Calculated properties

crystal  theory  remark  diffusion barrier of the S_RhV_Rh pair along [310] [eV]  diffusion barrier of the S_RhV_Rh pair along [1̄30] [eV]  activation energy for migration of the S interstitial or interstitialcy along [310] [eV]  activation energy for migration of the S interstitial or interstitialcy along [1̄30] [eV]
S diffusion along the Rh Σ5(001) twist GB (fcc)  GGA-PBEsol  the same calculation in r2SCAN missed its lab check  0.97  0.99  1.07  1.05